rhombohedral FeMn3Hf2 (space group R-3m), uniaxial ε_[0001] = +2%, ε_⊥ = 0 by OFR2 -> magnetization M 0.60 μB per atom
orthorhombic Pd5AgTa4 (space group Cmmm) by r2SCAN meta-GGA -> frequency of the lowest Γ-point optical mode (negative values denote imaginary frequencies) 72.32 cm⁻¹